First-principles data

- α-ThNi2P2: r2SCAN mass per unit volume 8.62 g/cm³, energy above the lowest-energy combination of other phases -56 meV per atom, cohesive energy Ec 5.52 eV/atom, electronic DOS g(EF) 0.48 per eV per atom
- Sm2NiCoO6 (space group P21/c): r2SCAN+U average volume per atom 11.0 Å3/atom
- La2Au3In5 (space group Cmc21): PBEsol with the coupling to phonons Sommerfeld coefficient 14.69 mJ/(mol K²)
- Sr2Nb5O9 (space group P4/mmm): r2SCAN+rVV10 bulk elastic modulus 203 GPa
- BeAl2SiN4 (space group I-42m): Boltzmann equation in the hybrid HSE06 wave-like tunneling fraction of κL at room temperature from the Boltzmann transport equation with HSE06 0.24 %, ratio of largest to smallest principal lattice thermal conductivity at room temperature from the phonon Boltzmann equation at the HSE06 level 1.18, HSE06 Boltzmann-transport lattice thermal conductivity κl along the poorest-conducting direction at room temperature 107.67 W m-1 K-1, average fractional linewidth Γ/ω at room temperature from the HSE06 phonon BTE 0.24 %, direction-averaged lattice thermal conductivity κ_lat at room temperature from the HSE06 phonon BTE 113.99 W m-1 K-1, directionally averaged HSE06 κL at room temperature with 20 nm grains 20.5 W m-1 K-1
- (105)-oriented ThCo2Ge2 surface (space group I4/mmm): r2SCAN vacuum work function 3.78 eV
- Sc3Al5O12 (space group Ia-3d): r2SCANh (remark: without LO-TO splitting) highest Γ-point phonon frequency 937 cm^-1
- iridarsenite (iridium diarsenide): r2SCAN r2SCAN phonon thermal conductivity in the a direction at room temperature from Boltzmann transport theory 28.15 W m-1 K-1, lattice thermal cond. κ_latt ∥ b (T = 300 K, r2SCAN, Boltzmann eq.) 30.81 W m-1 K-1, phonon thermal conductivity along the c axis at room temperature from r2SCAN Boltzmann transport calculations 31.21 W m-1 K-1, Λ50 at room temperature (phonon BTE, r2SCAN) 136.1 nm, average LTC at room temperature excluding isotope scattering, from r2SCAN Boltzmann transport calculations 29.97 W m-1 K-1, Γ_4ph/Γ_total of heat-carrying phonons at room temperature (r2SCAN, BTE) 2.2 %
- InGaSnO5 (space group P2/m): r2SCAN magnetic moment 0.00 μ_B/atom
- Ni2Mo3O8 (space group P63mc): r2SCAN+U, with HSE06's ε∞ ω_max(Γ) with LO–TO splitting 839 cm^-1
- Ir3Se8 (space group R-3): r2SCAN resistivity ρ at 300 K 171.4 μΩ cm
- příbramite (copper antimony diselenide) (space group Pnma): HSE06+D3 calculated electronic band gap 1.25 eV; vs measured: optical gap = 1.05 eV
- BaNiO2 (space group Cmcm), wavelength: 430, thickness: 400, diameter: 20, bias: 0.8, gap: HSE06, bands: semilocal, shift: -0.16: HSE06, with r2SCAN's spin-orbit correction and a shift set by hand (remark: with an input set by hand) calculated photodiode Eg 2.52 eV
- V2GeC (space group P63/mmc): r2SCAN r2SCAN pairing gap variation over the Fermi surface, with spin-orbit correction if any 81 %, intrinsic London penetration depth from r²SCAN, with any correction for spin-orbit coupling 58 nm, ξ0 (clean limit, r2SCAN + any SOC correction) 163 nm, λ⟨ω²⟩ (r2SCAN, with any SOC correction) 941 meV², Allen–Dynes logarithmic average frequency 32.0 meV
- Al5Si (space group P4/mmm): PBEsol with the coupling to phonons Sommerfeld coefficient 9.89 mJ/(mol K²)
- CaAgGe2 (space group Pnma): r2SCAN average volume per atom 21.3 Å3/atom
- Mn3Cr(PO4)4 (space group P1), temperature: 300: Boltzmann equation in r2SCAN+U (remark: without scattering by spins) isotropically averaged lattice contribution to the thermal conductivity at room temperature (DFT+U, r2SCAN functional) 5.87 W m-1 K-1, smallest principal value of the lattice thermal conductivity tensor at room temperature from the Boltzmann transport equation with r²SCAN+U 5.52 W m-1 K-1, lattice thermal conductivity anisotropy κ_max/κ_min at room temperature (r2SCAN+U, BTE) 1.11
- NiZn4 (space group P213): r2SCAN average volume per atom 13.0 Å3/atom
- CdSe2O5 (space group C2/c): r2SCAN E_form -0.97 eV/atom; vs measured: CdSe2O5 (phase not stated): formation enthalpy = -828 kJ/mol (298.15 K)
- Li2SrAl2Ge2 (space group R-3m), (10-17) surface: r2SCAN specific surface energy 0.73 J m⁻²
- Sc2OsSn (space group P4/mmm): r2SCAN shear modulus of elasticity 46 GPa, E 119 GPa
- TiTaSbO6 (space group P-1): r2SCANh E_form -2.73 eV/atom
- baddeleyite-type niobium(V) oxynitride (space group P21/c): r2SCAN+rVV10 mass per unit volume 6.38 g/cm³, energy above the lowest-energy combination of other phases -77 meV per atom, cohesive energy Ec 6.84 eV/atom
- MgNiF6 (space group Fm-3m): r2SCAN calculated minimum direct band gap 1.75 eV
- Cd2SnGeP4 (space group I-4): HSEsol magnetic moment 0.00 μ_B/atom
- Ca2Au10Bi3 (space group R3m), (0001) surface: r2SCAN+rVV10 specific surface energy 0.96 J m⁻²
- Ti5C4O (space group R-3m): r2SCAN, harmonic maximum phonon wavenumber at the r2SCAN level 730 cm^-1, min. cell-doubling phonon freq. (r2SCAN, imaginary as negative) 64 cm^-1, first phonon bandgap edge ratio f_upper/f_lower from r2SCAN (1 when no gap exists) 1.138
- Mn2Ga3 (space group P-3m1): r2SCAN E_form -0.15 eV/atom
- Ba3Ga4O9 (space group P-1): r2SCAN r2SCAN phonon thermal conductivity in the a direction at room temperature from Boltzmann transport theory 1.40 W m-1 K-1, lattice thermal cond. κ_latt ∥ b (T = 300 K, r2SCAN, Boltzmann eq.) 1.51 W m-1 K-1, phonon thermal conductivity along the c axis at room temperature from r2SCAN Boltzmann transport calculations 1.57 W m-1 K-1, Λ50 at room temperature (phonon BTE, r2SCAN) 22.3 nm, average LTC at room temperature excluding isotope scattering, from r2SCAN Boltzmann transport calculations 1.51 W m-1 K-1, Γ_4ph/Γ_total of heat-carrying phonons at room temperature (r2SCAN, BTE) 25.6 %
- YFe5B2 (space group Immm): r2SCAN shear modulus of elasticity 102 GPa, E 256 GPa
- LaZnC (space group C2/m): a learned potential, harmonic, on a structure that the potential relaxed and DFT didn't lowest Γ-point optical phonon frequency from a machine-learned potential (negative if imaginary) 75 cm^-1, highest Γ-point phonon frequency without LO-TO splitting (machine-learning potential) 1505 cm^-1, lowest phonon frequency at cell-doubling wavevectors from a machine-learning potential (negative if imaginary) 39 cm^-1, MLIP minimum phonon frequency ω_min (negative if imaginary, otherwise 0) 0 cm^-1, maximum phonon frequency (machine-learning potential) 1510 cm^-1, first moment of the normalised phonon DOS from a machine-learned potential 251 cm^-1
- AgZn2GaSe4 (space group Cm), temperature: 300, grain: 20, mass of: Zn, mass: 112.4: Boltzmann equation in r2SCAN+rVV10, with Zn's mass set to 112.4 relative coherence contribution to the lattice thermal conductivity at room temperature (BTE, r2SCAN, one element's mass changed) 9.00 %, four-phonon contribution to the total scattering rate of heat-carrying phonons at room temperature with one element's mass modified (BTE, r2SCAN) 29.0 %, mean free path above which phonons carry half of the heat at room temperature (Boltzmann transport equation, r²SCAN, altered mass for one element) 9.1 nm, lattice thermal conductivity along the a axis at room temperature from the Boltzmann transport equation in r2SCAN with the atomic mass of one element changed 1.03 W m-1 K-1, κL along b at room temperature (r2SCAN, phonon BTE, modified mass for one element) 1.59 W m-1 K-1, lattice thermal conductivity along the c axis at room temperature (BTE, r2SCAN, one element's mass modified) 0.98 W m-1 K-1